When monoclinic SrZrSi2O7 (space group No. 5) (-1% biaxial strain in the (001) plane) is calculated with LDA, the calculated smallest direct gap is 4.821 eV.

We ran GW (G₀W₀@r2SCAN) on trigonal Ga3Al2BAs6 (space group No. 156) and found that its calculated band gap is 0.7 eV.

When AgCuAl (space group Ama2) is calculated with PBEsol, the longitudinal speed of sound in a polycrystal is 4.845 km/s, the transverse speed of sound in a polycrystal is 2.305 km/s and the elastic Debye temperature is 319.1 K.

We ran SCAN0 on monoclinic B3AlN4 (space group No. 8) and found that its calculated band gap is 3.9 eV.